C10H13NO6 (P1) | r2SCAN+rVV10 | nearest-neighbour H–O distance: 0.97 angstrom | nearest-neighbour H–N distance: 1.02 angstrom | nearest-neighbour C–H distance: 1.08 angstrom | nearest-neighbour C–O distance: 1.22 angstrom | nearest-neighbour C–C distance: 1.38 angstrom
Tl2PbCuCl6 (I4mm) | r2SCAN+rVV10 | nearest-neighbour Cu–Cl distance: 2.37 angstrom | nearest-neighbour Pb–Cl distance: 2.71 angstrom | nearest-neighbour Tl–Cl distance: 3.43 angstrom
HfRhAl (Pnma) | r²SCAN | nearest-neighbour Rh–Al distance: 2.52 angstrom | nearest-neighbour Hf–Rh distance: 2.59 angstrom
CaIrZn (Imma) | r²SCAN | nearest-neighbour Zn–Zn distance: 2.62 angstrom | nearest-neighbour Ir–Zn distance: 2.64 angstrom | nearest-neighbour Ca–Ir distance: 3.01 angstrom
LaNiAg2 (Cmcm) | r²SCAN | nearest-neighbour Ni–Ag distance: 2.69 angstrom | nearest-neighbour La–Ni distance: 2.70 angstrom
RaAl2Br8 (P2/c) | r2SCAN+rVV10 | nearest-neighbour Al–Br distance: 2.31 angstrom | nearest-neighbour Ra–Br distance: 3.39 angstrom
PbRuCl6 (C2/m) | r2SCAN+rVV10 | nearest-neighbour Ru–Cl distance: 2.29 angstrom | nearest-neighbour Pb–Cl distance: 2.91 angstrom
Na3PuBr6 (R3) | r2SCAN+U | nearest-neighbour Pu–Br distance: 2.88 angstrom | nearest-neighbour Na–Br distance: 2.93 angstrom
Sr2PbPuO6 (P21/c) | r2SCAN+U | nearest-neighbour Pu–O distance: 2.05 angstrom | nearest-neighbour Pb–O distance: 2.45 angstrom | nearest-neighbour Sr–O distance: 2.48 angstrom
KTi2Br8 (P-1) | r2SCAN+U+rVV10 | nearest-neighbour Ti–Br distance: 2.32 angstrom | nearest-neighbour K–Br distance: 3.27 angstrom
Cs3PaU2Te6 (C2/m) | r2SCAN+rVV10 | nearest-neighbour Pa–Te distance: 3.15 angstrom | nearest-neighbour U–Te distance: 3.17 angstrom | nearest-neighbour Cs–Te distance: 3.77 angstrom
LaPd3Sn2 (C2/m) | r²SCAN | nearest-neighbour Pd–Sn distance: 2.60 angstrom | nearest-neighbour La–Pd distance: 3.24 angstrom | nearest-neighbour La–Sn distance: 3.33 angstrom
Na2InGaBr4 (P2/m) | r2SCAN+rVV10 | nearest-neighbour Na–Br distance: 2.93 angstrom | nearest-neighbour Ga–Br distance: 3.17 angstrom | nearest-neighbour In–Br distance: 3.23 angstrom
NiPd5 (P4/mmm) | r²SCAN | nearest-neighbour Ni–Pd distance: 2.57 angstrom | nearest-neighbour Pd–Pd distance: 2.75 angstrom
boralsilite (Al16Si2B6O37) | r²SCAN | nearest-neighbour B–O distance: 1.35 angstrom | nearest-neighbour Si–O distance: 1.61 angstrom | nearest-neighbour Al–O distance: 1.73 angstrom
Hf2AgZn2 (P4/mbm) | r²SCAN | nearest-neighbour Zn–Zn distance: 2.47 angstrom | nearest-neighbour Ag–Zn distance: 2.62 angstrom | nearest-neighbour Hf–Zn distance: 2.75 angstrom
Au2ZrSn (P4/mmm) | r²SCAN | nearest-neighbour Au–Au distance: 3.01 angstrom | nearest-neighbour Zr–Sn distance: 3.01 angstrom
C12H15ClN2OS (P-1) | r2SCAN+rVV10 | nearest-neighbour C–S distance: 1.77 angstrom
K3CeNp2S6 (C2/m) | r2SCAN+rVV10 | nearest-neighbour Np–S distance: 2.83 angstrom | nearest-neighbour Ce–S distance: 2.86 angstrom | nearest-neighbour K–S distance: 3.19 angstrom
Fe15GaGe4 (P4/mmm) | r²SCAN | nearest-neighbour Fe–Fe distance: 2.58 angstrom | nearest-neighbour Fe–Ga distance: 2.58 angstrom | nearest-neighbour Fe–Ge distance: 2.58 angstrom
ZnAl2(SeO3)4 (Pc) | r²SCAN | nearest-neighbour Se–O distance: 1.66 angstrom | nearest-neighbour Al–O distance: 1.86 angstrom | nearest-neighbour Zn–O distance: 1.99 angstrom
Ba2Nb3WO12 (R-3m) | r2SCAN+U | nearest-neighbour W–O distance: 1.96 angstrom | nearest-neighbour Nb–O distance: 1.98 angstrom | nearest-neighbour Ba–O distance: 2.78 angstrom
YBO3 (Pnma) | r²SCAN | nearest-neighbour B–O distance: 1.37 angstrom | nearest-neighbour Y–O distance: 2.28 angstrom
PbSnH2Cl8 (C2/m) | r2SCAN+rVV10 | nearest-neighbour H–Cl distance: 1.34 angstrom | nearest-neighbour Sn–Cl distance: 2.40 angstrom | nearest-neighbour Pb–Cl distance: 2.87 angstrom
ScInTeSe (R3m) | r2SCAN+rVV10 | nearest-neighbour Sc–Se distance: 2.71 angstrom | nearest-neighbour Sc–Te distance: 2.94 angstrom | nearest-neighbour In–Te distance: 3.29 angstrom
BaIrSbO6 (P312) | r²SCAN | nearest-neighbour Ir–O distance: 1.97 angstrom | nearest-neighbour Sb–O distance: 2.00 angstrom | nearest-neighbour Ba–O distance: 2.71 angstrom
Na3Fe(AsO4)(BO3) (P21/m) | r2SCAN+U | nearest-neighbour B–O distance: 1.34 angstrom | nearest-neighbour As–O distance: 1.68 angstrom | nearest-neighbour Fe–O distance: 1.98 angstrom | nearest-neighbour Na–O distance: 2.23 angstrom
Au5GaSn (P4/mmm) | r²SCAN | nearest-neighbour Au–Ga distance: 2.63 angstrom | nearest-neighbour Au–Sn distance: 2.98 angstrom
Cs2U(PO4)2 (P-3m1) | r2SCAN+U | nearest-neighbour P–O distance: 1.51 angstrom | nearest-neighbour U–O distance: 2.25 angstrom | nearest-neighbour Cs–O distance: 2.95 angstrom
Rh2PtZn (I-4m2) | r²SCAN | nearest-neighbour Rh–Pt distance: 2.70 angstrom | nearest-neighbour Rh–Rh distance: 2.70 angstrom | nearest-neighbour Rh–Zn distance: 2.70 angstrom
PtNb4S8 (P63/mmc) | r²SCAN | nearest-neighbour Nb–S distance: 2.45 angstrom | nearest-neighbour Pt–S distance: 2.47 angstrom
FeAlH3 (Cmcm) | r2SCAN+rVV10 | nearest-neighbour Fe–H distance: 1.53 angstrom | nearest-neighbour Al–H distance: 2.11 angstrom